DFT results

r2SCAN run on Hf₃CN₂ [Immm, no. 71], dilute Ta dopant finished: dissolution energy of tantalum = -0.62 eV, ΔH_sol(Ta) at saturation = 0.40 eV, change in supercell volume due to one Ta atom = -2.2 Å³
r2SCAN run on Ti5Si4 [P41212], dilute Ta solute finished: dissolution energy of tantalum = -0.95 eV, ΔH_sol(Ta) at saturation = -0.17 eV, change in supercell volume due to one Ta atom = 1.1 Å³
r2SCAN run on Zr₃ScN [Pm3̄m, no. 221], dilute Ta dopant finished: dissolution energy of tantalum = -0.10 eV, ΔH_sol(Ta) at saturation = -0.10 eV, change in supercell volume due to one Ta atom = -4.4 Å³
r2SCAN run on ReNb [Cmmm, no. 65], dilute Ta dopant finished: dissolution energy of tantalum = -0.56 eV, ΔH_sol(Ta) at saturation = 1.16 eV, change in supercell volume due to one Ta atom = 3.1 Å³
r2SCAN run on Hf₄BN₃ [Pm3̄m, no. 221], dilute Ta dopant finished: dissolution energy of tantalum = 0.77 eV, ΔH_sol(Ta) at saturation = 1.12 eV, change in supercell volume due to one Ta atom = -2.7 Å³